Simulation summary

Compound; Case; Method; Remark; Mean bond length of F bound to 1 cation (at the polarization's positive face) [Å]; Mean Bader charge of F bound to 1 cation (at the polarization's positive face) [e]; Mean cation–F bond length for 2-coordinate F on the positively polarized surface [angstrom]; ⟨q_Bader⟩ of F_2c at the positive polar surface [e]; Mean cation–O bond length for 2-coordinate O on the positively polarized surface [angstrom]; ⟨q_Bader⟩ of O_2c at the positive polar surface [e]
substrate-free HfO2 film with a thickness of 8 cation layers, cut parallel to the (101) plane of the polar Pca21 crystal; polar axis: c, cell: 1x2 (73 Å²), positive face: F⁻ added, negative face: F replaces O, 3 of each per cell; r2SCAN+rVV10; not checked against measurements; 1.93; -0.72; 2.20; -0.76; 2.00; -1.25